First-principles data

Within RPBE on r²SCAN+rVV10 geometries, one K atom on free-standing graphene with a four-atom hole (one C and its three neighbours) whose 6 rim atoms each carry one H (remark: not checked against measurements) is found to have a trans-sheet penetration energy barrier measured from the as-landed position of 1.45 eV.
single Mg atom on freestanding monolayer h-BN with one B vacancy was studied in r²SCAN+rVV10 (remark: not checked against measurements; leaving the opening costs more), where its trans-sheet penetration energy barrier measured from the as-landed position equals 1.27 eV.
Within HSE06+rVV10 on r²SCAN+rVV10 geometries, single Ag atom on freestanding pristine monolayer HfS$_{2}$ in the 1T phase (remark: not checked against measurements; may not be converged) is found to have a trans-sheet penetration energy barrier measured from the as-landed position of 3.54 eV.
one W atom on a free-standing octahedral (1T) HfS$_{2}$ monolayer missing one S atom from its upper face was studied in RPBE on r²SCAN+rVV10 geometries (remark: not checked against measurements; assumes that the spin changes freely), where its ΔE‡ for downward passage through the sheet, relative to the landing site on the upper face equals 1.93 eV and its through-sheet diffusion barrier from below, starting at the landing site equals 2.13 eV.